Simulation summary

Calculations on InGa3Al2N6 [Cm, #8] with GGA-PBEsol yield a lattice parameter a of 11.82 Å, a lattice parameter b of 3.209 Å, a lattice parameter c of 7.655 Å, a mass density of 5.470 g/cm3, a ⟨dNN⟩ of 1.932 Å and a cell angle beta (conventional cell) of 105.1 °.